{"formula": "Hf2Si3As", "sg": "Cmcm", "xc": "r2SCAN", "ΔEf [eV/atom]": -0.66}
{"formula": "CsAsS", "sg": "R-3", "xc": "r2SCAN+rVV10", "ΔEf [eV/atom]": -0.86}
{"formula": "MgGa2GeP4", "sg": "Pmn21", "xc": "r2SCAN", "ΔEf [eV/atom]": -0.45}
{"formula": "In5Ga3N8", "sg": "P-4", "xc": "r2SCAN", "ΔEf [eV/atom]": -0.27}